Compound; Space group; Case; Method; Seebeck coefficient S at 600 K and zero doping [μV/K]
PbSnTe2; #166; temperature: 600, bands: hse06; Boltzmann transport at a constant relaxation time (r2SCAN's bands fitted to HSE06's, with spin-orbit coupling); 21
Cu2CdGeTe2Se2; Fmm2; temperature: 600, bands: hse06; Boltzmann transport at a constant relaxation time (r2SCAN's bands fitted to HSE06's, with spin-orbit coupling); -191
Sb2TeSe2; #160; temperature: 600, bands: hse06; Boltzmann transport at a constant relaxation time (r2SCAN's bands fitted to HSE06's, with spin-orbit coupling); 23
PbSb2Te4; R-3m; temperature: 600, bands: hse06; Boltzmann transport at a constant relaxation time (r2SCAN's bands fitted to HSE06's, with spin-orbit coupling); -13